Formula	Space group	System	Theory	Remark	Formation energy E_f [eV]
ReMo3Te8	Pmm2, orthorhombic	neutral point defect V(Mo) (site 3 of 3), 24-atom cell, from the pure elements	PET-OMat-S (machine-learned potential)	doubtful: it includes the strain energy of another functional's geometry	2.72
PtSnHfSe6	P3m1, trigonal	neutral point defect V(Se) (site 4 of 6), 36-atom cell, from the pure elements	PBE	doubtful: it includes the strain energy of another functional's geometry	3.53
SnSi3CGe3	R3m	neutral Ge vacancy (site 3 of 3), 32-atom cell, from the pure elements	PBE	-	2.71
In3GaAl2N6	P3m1	neutral N vacancy (next to 4 Al), 36-atom cell, from the pure elements	PBEsol	doubtful: it includes the strain energy of another functional's geometry	4.57